DFT results

Task: estimate the HSE06-D3(BJ)//r²SCAN+rVV10 result for the reaction O-Hf(C5H5)(NMe2)2* + H2O → O-Hf(C5H5)(NMe2)(OH)* + HNMe2 (co-reactant's ligand exchange; following O-H* + HfCp(NMe2)3 → O-Hf(C5H5)(NMe2)2* + HNMe2; the grafted Hf is bonded to one O of the surface) on α-cristobalite SiO$_{2}$(101) with 4.9 Q3 silanols (single Si-OH) per nm² (1.63 nm² supercell) (remark: not checked against measurements).
Answer: binding energy before reaction (negative if bound) -0.76 eV, reaction energy with both reactants and products at infinite separation -0.65 eV, reaction energy excluding product desorption (separated reactants to adsorbed products) -0.92 eV and ΔE$_{des}$ of the gaseous product 0.27 eV

Task: estimate the RPBE//r²SCAN+rVV10 result for the etch step (*Ge)2(*SiCl)SiCl + HCl(g) → (*Ge)(*SiCl)SiCl2 + *GeH (HCl breaking the Si-Ge back bond; Ge in place of two of the site's Si neighbours) on Si(100)-(2×1), with one Cl on each dimer atom (1.18 nm² cell) (remark: not checked against measurements).
Answer: binding energy of the reactant to the surface (negative if bound) 0.07 eV and ΔE$_{rxn}$ from isolated reactants to product 1.05 eV

Task: estimate the r²SCAN+rVV10 result for the reaction SiH2Cl2(g) → SiH2Cl* + Cl* (dissociative adsorption; SiH2Cl goes to the Ge atom and Cl to the Si atom) at the two atoms of one dimer (bare Ge and bare Si) on otherwise H-covered Ge(001)-2×1 (2.56 nm² cell) (remark: not checked against measurements).
Answer: binding energy before reaction (negative if bound) -0.38 eV and energy of reaction, from isolated reactants to product -2.02 eV

Q: What does RPBE//r²SCAN+rVV10 give for the reaction Si-H* + Si2Cl6 → Si-Si(SiCl3)Cl2* + HCl (ligand exchange on a hydrogen-ended surface; SiCl3 = trichlorosilyl) on 4H-SiC(0001), with one H on each top Si atom (cell area 0.98 nm²) (remark: not checked against measurements; on the hexagonally stacked one of this polytype's two terraces)?
A: The initial-state adsorption energy ΔE$_{ads}$ (negative if energetically favourable) is 0.24 eV, the E$_{rxn}$ (non-interacting reactants to non-interacting products) is 2.03 eV, the energy change on going from infinitely separated reactants to surface-bound products, before any desorb is 2.08 eV and the energy required to desorb the gaseous product is -0.05 eV.

Q: What does HSE06-D3(BJ)//r²SCAN+rVV10 with a ωB97M-V cluster correction give for the etch step (*Ge)2(*GeH)GeH + H2O(g) → (*Ge)2(*GeH)Ge(OH) + H2(g) (H2O replacing H) on Ge(100)-(2×1), with one H on each dimer atom (1.28 nm² cell) (remark: not checked against measurements)?
A: The binding energy of the reactant to the surface (negative if bound) is -0.23 eV, the E$_{rxn}$ (non-interacting products minus non-interacting reactants) is 0.08 eV, the final-state energy relative to the separated reactants (products still adsorbed) is 0.01 eV and the E$_{des}$ of the gaseous product is 0.07 eV.